compound	symmetry	method	result
Mg8S6TeSe	I-42m	DFT-LDA	hole eff. mass (directional harmonic avg.) 0.803 m0
AlGaTeSe4	I-4	MS-B86bl	hole eff. mass (directional harmonic avg.) 1.156 m0; excess enthalpy over a mechanical mixture of I4/m Al2TeSe4 and I4/m Ga2TeSe4 1.020 meV per atom
Bi2O2BrI	No. 99	PBEsol+D3(BJ)	hole eff. mass (directional harmonic avg.) 0.664 m0
KTlCdSnTe4	No. 23	GGA-PBEsol	hole eff. mass (directional harmonic avg.) 0.599 m0; polycrystalline shear modulus in the Voigt-Reuss-Hill approximation 13.53 GPa; Young's modulus E in the Hill approximation 33.85 GPa; Poisson's ratio (Voigt–Reuss–Hill average) 0.251; longitudinal sound velocity v_l (polycrystalline) 2.521 km s⁻¹